First-principles data

Compound & Space group & Functional & Remark & Relative energy vs. the R$\bar{3}$c polymorph [meV/atom] \\
\hline
Lu$_{2}$Se$_{3}$ & P2$_{1}$/m, monoclinic & WC & doubtful: it includes the strain energy of another functional's geometry & 19.39 \\